We ran HSE03 on Co2MnAl4 in I4mm (remark: not the ground state; doubtful) and found that its volume is 12.7 A^3/atom. When PbSi2C2 in R3m is calculated with DFT (LDA), the near-Fermi-level density of states (DOS, window half-width ≈ 0.2 eV) is 0.204 states/eV per atom. When ZrGeO4 in Cmmm is calculated with DFT (LDA), the Debye temperature (elastic) is 665.7 K and the harmonic mean of the directional hole effective masses is 1.628 m₀. We ran DFT (r2SCAN) on B4P2BiSb in P3m1 and found that its optical reflectance for 589 nm light is 30.63 %, its 589 nm refractive index is 3.471, its extinction coefficient at 589 nm is 0.149, its 193 nm refractive index is 1.976 and its extinction coefficient at 193 nm is 3.368. When TiCrAlC in P-3m1 is calculated with PET-OMat-S (machine-learned potential), the Hill shear modulus is 108.9 GPa, the aggregate Young's modulus Y (VRH) is 260.1 GPa, the elastic modulus C11 is 279.5 GPa, the elastic modulus C12 is 62.07 GPa, the elastic modulus C13 is 81.20 GPa and the elastic modulus C33 is 270.2 GPa. When MgCdHg2Se4 in R3m (ordering with R3m symmetry, 30% of pairs unlike) is calculated with DFT (r2SCAN), the volume is 28.6 A^3/atom. When TaV3Co4Ge4 in Cm is calculated with DFT (r2SCAN), the ρ_calc is 9.220 g cm⁻³, the mean distance to the closest neighbouring atom is 2.381 Å, the lattice constant a is 12.20 Å, the unit-cell edge length b is 7.312 Å, the lattice parameter c is 9.243 Å and the lattice parameter β (conventional cell) is 131.3 °. We ran MACE-MPA-0 (machine-learned potential) on Co3Ru2 in P4/mmm and found that its volume is 12.1 A^3/atom.